Within HSE06-D3(BJ)//r²SCAN+rVV10, the etch step (*Si)2(*SiH)Si(NH2) + H2O(g) → (*Si)2Si(NH2)(OH) + *SiH2 (H2O breaking the Si-Si dimer bond) on Si(100)-(2×1), with one H on each dimer atom (1.18 nm² cell) (remark: not checked against measurements) is found to have an adsorption energy before reaction (negative if bound) of -0.32 eV and a reaction energy (from the separated reactants to the product) of -0.90 eV.